Simulation summary

| Formula | Space group | System | Theory | Isotropic part of the surface stress tensor (positive for tension) [N/m] |
|---|---|---|---|---|
| Ba2AgTeO6 | I4/m | (001) surface, ending in half a plane of Ba over O | DFT-r2SCAN | -0.3 |
| A15 Mo3Pt | Pm-3n, #223 | (111) surface, terminated by a half-occupied layer of Pt, with 3 Mo beneath | DFT-r2SCAN | 0.1 |
| Ba2ScO4 | I4/mmm, #139 | (103) surface, terminated by a half-occupied layer of ScO, with Ba beneath | DFT-r2SCAN | 0.3 |
| NbN | Fm-3m | (331) surface, ending in half a plane of Nb over N | DFT-r2SCAN | 0.6 |
| alpha-Ti | P63/mmc | (0001) surface, ending in Ti over Ti | DFT-r2SCAN | 0.5 |
| Ta5Al3C | P63/mcm, #193 | (0001) surface, terminated by a half-occupied layer of Ta2C, with Ta3Al3 beneath | DFT-r2SCAN | 1.6 |
| BaCo2V2O8 (barium cobalt vanadate) | I41/acd, #142 | (101) surface, terminated by O (out of CoO2), with CoO (out of CoO2) and O beneath | r²SCAN+U | 0.7 |
| In3Se2 | Fdd2 | (010) surface, ending in In over Se | r²SCAN+rVV10 | 0.1 |
| YMgPd | P-62m | (10-10) surface, ending in Y over Pd | DFT-r2SCAN | 0.6 |
| Ti2W5 | R-3m, #166 | (11-20) surface, Ti2W5-terminated, with Ti2W5 beneath | DFT-r2SCAN | 3.6 |
| Zr2TiTe6 | C2/m, #12 | (10-1) surface, Te-terminated, with Zr beneath | r²SCAN+rVV10 | 0.2 |
| AlB2-type magnesium diboride | - | (10-11) surface, B-terminated, with Mg beneath | DFT-r2SCAN | 0.7 |
| RbHg2 | Imma, #74 | (001) surface, terminated by 2 Hg, with Rb beneath | DFT-r2SCAN | 0.0 |
| TmNiSi2 | Cmcm, #63 | (010) surface, Si-terminated, with Tm beneath | DFT-r2SCAN | 0.9 |
| Sb3Se4 | C2/m | (20-1) surface, ending in Sb over Se | r²SCAN+rVV10 | 0.6 |
| CsCl-type TmTl | - | (110) surface, TmTl-terminated, with TmTl beneath | DFT-r2SCAN | 1.8 |
| SrCa3Cu | P21/m, #11 | (001) surface, Sr-terminated, with Ca beneath | DFT-r2SCAN | 0.0 |
| GdAg2Si2 | I4/mmm | (112) surface, ending in Si over GdAg2 | DFT-r2SCAN | 1.2 |
| ThPt2Ge2 | P4/nmm | (112) surface, ending in PtGe over Th2Pt2Ge2 | DFT-r2SCAN | 1.5 |
| YSi (yttrium monosilicide) | P21/m, #11 | (001) surface, Y-terminated, with Si beneath | DFT-r2SCAN | 0.9 |
| ThCr2Si2-type BaCo2As2 | I4/mmm, #139 | (101) surface, As-terminated, with Co beneath | DFT-r2SCAN | 0.2 |
| TmNiGa | Pnma, #62 | (100) surface, Tm-terminated, with Ga beneath | DFT-r2SCAN | 1.0 |
| UTcC2 | Pnma, #62 | (001) surface, C-terminated, with U beneath | DFT-r2SCAN | -0.4 |
| Zr8CN2 | C2/m | (100) surface, ending in Zr over Zr3N | DFT-r2SCAN | 1.7 |